{"compound": "Ge(100)-(2×1), with one OH and one H on each dimer, and every OH on the same side of the row", "system": "reaction O-H* + Ti(NMe2)4 → O-Ti(NMe2)3* + HNMe2 (first ligand exchange), 1.28 nm² cell", "method": "ωB97M-V//r²SCAN+rVV10", "remark": "not checked against measurements", "adsorption energy before reaction, E(adsorbed) − E(separated) [eV]": -0.93, "E_rxn (separated products vs. separated reactants) [eV]": -1.43, "reaction energy ΔE, separated reactants → adsorbed products (before desorption) [eV]": -1.53, "E_des (product) [eV]": 0.09}
{"compound": "gaseous ZnH(OSiMe3)", "system": "name: hydrido(trimethylsiloxo)zinc", "method": "G0W0@ωB97X-D3(BJ)//ωB97X-D3(BJ)", "remark": "not checked against measurements", "negative of the energy of occupied level 2 relative to vacuum, counted from the highest, degenerate levels grouped [eV]": 11.8, "negative of the energy of occupied level 3 relative to vacuum, counted from the highest, degenerate levels grouped [eV]": 11.9, "negative of the energy of occupied level 4 relative to vacuum, counted from the highest, degenerate levels grouped [eV]": 12.0, "negative of the energy of occupied level 5 relative to vacuum, counted from the highest, degenerate levels grouped [eV]": 13.0, "negative of the energy of occupied level 6 relative to vacuum, counted from the highest, degenerate levels grouped [eV]": 13.4, "negative of the energy of occupied level 7 relative to vacuum, counted from the highest, degenerate levels grouped [eV]": 13.8}
{"compound": "α-cristobalite SiO2(101) slab bearing 4.9 single silanols (≡Si-OH) per square nanometer of surface", "system": "band of the O-H stretch of OH bonded to Hf (the lower in wavenumber of 2 such; one mode per cell) at the reacting site after the step Hf-O-H* + SiMe3(NMe2) → Hf-O-SiMe3* + HNMe2 (earlier: HfCl4 binds at O-H and loses Cl as HCl, then H2O replaces the grafted group's Cl with OH, releasing HCl (three times)), 1.6 nm² per periodic cell", "method": "PBEsol", "remark": "not checked against measurements; another conformer than in r2SCAN+rVV10; a dipole slope is far from the other methods'; the product may have lower forms", "out-of-plane IR intensity per cell [km/mol]": 17}
{"compound": "bare β-Si3N4(0001)", "system": "surface N atom (bonded to 2 Si, and to Mg of the adsorbate; 0.3 Å below the adsorbate-free surface's top heavy atom; one of 2 alike) beside reacted MgCp2 (split into C5H5Mg (on N and Si) and C5H5 (on Si)), coverage 0.67 per nm²", "method": "r²SCAN+rVV10", "remark": "the surface is metastable, as it has a lower form; other products may be lower", "shortest N–Si bond length [angstrom]": 1.67, "longest N–Si bond [angstrom]": 1.69, "N–Mg bond length to the adsorbate [angstrom]": 2.06}
{"compound": "gas-phase reaction Ru(cymene) + Si(OH)(NH2)3 → RuH(OSi(NH2)3)(cymene)", "system": "second reactant: a molecular model of a silanol on nitride; surface modeled: silicon nitride; cymene: p-cymene", "method": "PW6B95-D3(BJ)//ωB97X-D3(BJ) (ωB97X-V for some structures)", "remark": "not checked against measurements; the new group bends back onto the metal, which a surface may not allow", "enthalpy of reaction at 298 K [kJ mol⁻¹]": -235.2}
{"compound": "N2O* dissociation to N2* and O* on the Mo(110) surface with 2.3 preadsorbed EtCp ligands per nm²", "system": "slab cell with a surface area of 1.75 nm²", "method": "optB88-vdW//rev-vdW-DF2", "remark": "the same calculation in rev-vdW-DF2 missed its lab check on clean surfaces' barriers", "activation barrier for the back reaction starting from separately adsorbed products [eV]": 2.65, "E_TS − E(gas-phase reactant) [eV]": -3.24}
{"compound": "F_O defect in amorphous Ga2O3", "system": "O site, first coordination shell in the undefected structure: 3 Ga at 1.82, 1.84, 1.89 Å", "method": "r2SCAN", "remark": "a learned potential made the glass; not checked against measurements; one site in one model", "Fermi level, counted upwards from the conduction band minimum, at which the ion takes two electrons and parts into a neutral O vacancy and a distant ion (charge +1) [eV]": 0.05}
{"compound": "hydroxylated (-111) face of monoclinic-phase HfO2 bearing 2.3 terminal and 2.3 bridging OH groups per square nanometer", "system": "surface O atom (bonded to Hf, and to Zr of the adsorbate; accepting an H bond from O; level with the adsorbate-free surface's top heavy atom) beside the adsorbed product of the step O-Zr(NMe2)3* + H2O → O-Zr(NMe2)2(OH)* + HNMe2 (earlier: Zr(NMe2)4 binds at O-H and loses NMe2 as HNMe2), surface coverage 0.76 nm⁻²", "method": "r²SCAN ΔSCF on r²SCAN+rVV10 geometries", "remark": "its lab check passed, but had no case like this; the product may have lower forms", "O 1s core ionization energy (relative to the vacuum level of the surface with no adsorbate, calibrated using one experimental peak) [eV]": 534.91, "ΔBE(O 1s) vs. the substrate peak [eV]": -0.29, "O 1s XPS shift due to initial-state effects, measured from the substrate's own peak [eV]": -0.30, "core-hole screening contribution to the O 1s BE shift relative to the substrate signal [eV]": 0.01}
{"compound": "amorphous Ga-Zn oxide (Ga:Zn = 1:2)", "system": "O atom (bonded to 3 Zn; 3.40 Å from the defect) at an O vacancy (charge +2; the missing O was bonded to 2 Ga and 1 Zn; nearest metals Zn at 2.8 Å, Ga at 2.9 Å, Ga at 3.0 Å, Zn at 3.0 Å and Ga at 3.3 Å)", "method": "LAK on r²SCAN geometries", "remark": "such values missed their lab check; a learned potential made the glass; includes a lasting rearrangement of the glass", "nuclear quadrupole coupling constant C_Q of ¹⁷O [MHz]": 3.64}
{"compound": "gas-phase reaction Al(CH3)3 + HOSiH2OSiH2OH → Al(OSiH2OSiH2OH)(CH3)2 + CH4", "system": "path: direct proton transfer from the second OH; second reactant: a molecular model of a pair of neighbouring silanols; surface modeled: silica", "method": "transition-state theory with Eckart tunneling on PW6B95-D3(BJ)//ωB97X-D3(BJ)", "remark": "not checked against measurements; overstated, as the saddle lies below the reactants", "decadic logarithm of the reaction rate constant in cm³ per molecule per second at 100 °C in the high-pressure limit": -11.6, "decadic logarithm of the reaction rate constant in cm³ per molecule per second at 200 °C in the high-pressure limit": -12.4, "decadic logarithm of the reaction rate constant in cm³ per molecule per second at 300 °C in the high-pressure limit": -12.9, "decadic logarithm of the reaction rate constant in cm³ per molecule per second at 400 °C in the high-pressure limit": -13.3}
{"compound": "InGaZnO4 (amorphous, low density, 5.53 g/cm³)", "system": "O atom (bonded to 1 In, 1 Ga and 1 Zn; 3.83 Å from the defect) at interstitial H (charge +1; as a hydroxyl; nearest metals In at 2.5 Å, In at 2.6 Å, Ga at 2.9 Å, In at 3.2 Å and In at 3.5 Å)", "method": "r2SCAN", "remark": "such values missed their lab check; a learned potential made the glass", "nuclear quadrupole coupling constant C_Q of ¹⁷O [MHz]": 5.67, "asymmetry parameter η of the electric field gradient tensor": 0.18}
{"compound": "NH-terminated TiN(111) (1 ML of NH on the sites of the next N layer)", "system": "C atom (bonded to 3 H and C; one of 3 alike) of intact adsorbed AlEt3, surface coverage 1.08 nm⁻²", "method": "r²SCAN+rVV10", "remark": "an idealized termination", "shortest C–H bond length [angstrom]": 1.09, "longest C–H bond [angstrom]": 1.10, "bond distance R(C–C) [angstrom]": 1.54, "height relative to the topmost heavy atom of the surface before adsorption [angstrom]": 3.2}